Crystal, Space group, System, measured, Method, Remark, Result
monoclinic cadmium aluminum gallium sulfide (CdAlGaS₄), P2, "Cd-site Hg (site 2 of 2), 1-in-4 replacement", -, GGA-PBE, -, lattice constant a 5.636 Å; length of lattice vector b 10.31 Å; cell length c 5.642 Å; average bond length at the dopant site (4 nearest neighbors) 2.591 Å; volume change per atom 0.064 %
orthorhombic tungsten molybdenum oxide (WMoO₆), Amm2, -, -, PBE0@PBE, -, calculated energy band gap 2.44 eV
tantalum tungsten silicide (TaWSi₄), -, "(010) surface slab, thickness ≈ 8 Å, indexed as {001} in the underlying tetragonal cell, As substituted for the outermost Si", -, r²SCAN, -, E_vac − E_F 4.83 eV
CrB-type VB, Cmcm, -, formation enthalpy = -138.49 kJ/mol (298 K), DFT-LDA, doubtful: it includes the strain energy of another functional's geometry, ΔE_f -0.88 eV atom⁻¹
orthorhombic tungsten molybdenum silicide (W₂MoSi₆), C222, -, -, GGA-PBEsol, -, lattice constant a 4.580 Å; length of lattice vector b 7.941 Å; cell length c 6.597 Å
fluorite-type CoSi₂, -, "(111) face, 9.2 Å thick", -, RPBE, doubtful: it includes the strain energy of another functional's geometry, specific surface energy 1.34 J m-2
orthorhombic zirconium titanium silicide (ZrTiSi₄), F222, "(110) face, 6.4 Å thick", -, MACE-MPA-0 (machine-learned potential), -, specific surface energy 1.93 J m-2
triclinic intermetallic Li₉Al₄, P-1, "(110) face, 8.7 Å thick", -, GGA-PBEsol, -, E_vac − E_F 3.56 eV
trigonal In₂SSe, P3m1, "2D sheet, number of layers: 1", -, GLLB-SC, -, CBM effective mass 0.25 mₑ
lonsdaleite Si, -, "(10-10) face, d_slab = 16.7 Å, hydrogen termination", "bulk Si (diamond, Fd-3m): smallest direct gap = 3.4 eV (approximate)", PBE0@PBE, "doubtful: differences from other cells or methods may come from unequal k-meshes, smearings or other settings", calculated minimum vertical band gap 1.950 eV
hafnium vanadium oxide (HfVO₄), -, "(110) surface slab, ~7 Å slab cut parallel to the {100} planes of the tetragonal parent structure", -, r²SCAN, -, magnetic moment per atom 0.17 Bohr magnetons per atom
cubic thallium arsenide (TlAs), F-43m, "(110) face, 6.7 Å thick", -, GGA-PBE, -, specific surface energy 0.33 J m-2